First-principles data

amorphous In-Ga-Zn oxide (In:Ga:Zn = 5:1:6), In atom (bonded to 4 O; to 5 O without the defect; 3.27 Å from the defect) at an O vacancy holding one H (charge +1; as H on metal; the missing O was bonded to 3 In; nearest metals In at 2.1 Å, In at 2.3 Å, In at 2.5 Å, Zn at 3.4 Å and In at 3.5 Å) by r²SCAN (remark: such values missed their lab check, which had only other elements; a learned potential made the glass) → quadrupole coupling C_Q of ¹¹⁵In -385 MHz, field-gradient asymmetry η 0.21